Calculated properties

| Crystal | Space group | Method | Remark | Formation energy per atom [eV per atom] | observed |
|---|---|---|---|---|---|
| CaPd4In2Sn | R-3m | r²SCAN | - | -0.6 | - |
| P2Se3 | C2/m | PBEsol+D3(BJ) | doubtful: it includes the strain energy of another functional's geometry | 0.1 | - |
| In5GaSb6 | C2 | HSE06 | doubtful: it includes the strain energy of another functional's geometry | -0.2 | - |
| Cs3AlGa2Bi3H3 | R3 | SCAN | doubtful: it includes the strain energy of another functional's geometry | -0.3 | - |
| Na4CdAs2 | R-3m | HSE06 | - | -0.5 | - |
| K2PtBr4 | P4/mmm | MACE-MPA-0+D3(BJ) (machine-learned potential) | - | -1.4 | formation enthalpy -1.363 eV/atom (single crystal, 298 K) |
| Fe3Co2 | I4/mmm | r²SCAN | doubtful: it includes the strain energy of another functional's geometry | -0.2 | - |
| Zr8Ga3Co | P422 | TM | - | -0.4 | - |
| Ba2ZnBi2 | Cmc2_1 | HSE06 | - | -0.9 | - |
| CrIr5 | Amm2 | MACE-MPA-0 (machine-learned potential) | - | -0.1 | - |
| In3GaAl2As5P | Cm | PBEsol | - | -0.3 | - |
| ThCuAsO | P4/nmm | HSE06 | doubtful: it includes the strain energy of another functional's geometry | -2.1 | - |
| Al2B3P4As | R3m | r²SCAN | - | -0.3 | - |
| Ru5Ni2Al7 | P4/mmm | HSE06 | - | -0.8 | - |
| Ag3AsS4 | Pmn21 | HSE06 | - | -0.2 | - |
| Ta2WS6 | C2/m | PET-MAD-S 1.6 (machine-learned potential) | doubtful: it includes the strain energy of another functional's geometry | -1.1 | - |
| SrLa5In4 | P4/mmm | r2SCAN+D3(BJ)-ATM+SOC | doubtful: it includes the strain energy of another functional's geometry | -0.5 | - |
| Ti2GaN | R3m | BEEF-vdW | doubtful: it includes the strain energy of another functional's geometry | -1.1 | - |
| Ru3PtGeSi3 | P4mm | MACE-MPA-0 (machine-learned potential) | - | -0.4 | - |
| CoAsS | Pca2_1 | r2SCAN+rVV10 | - | -0.6 | - |
| CaPdZn2Ge | Imm2 | PET-OMAD-S (machine-learned potential) | - | -0.5 | - |
| Ag4Cu3Al | R3m | SevenNet-0 (machine-learned potential) | - | 0.1 | - |
| Rh5Cu | P4/mmm | r2SCAN+SOC | doubtful: it includes the strain energy of another functional's geometry | 0.0 | - |
| CaAuInGa | C2/m | PET-OMAD-S (machine-learned potential) | - | -0.6 | - |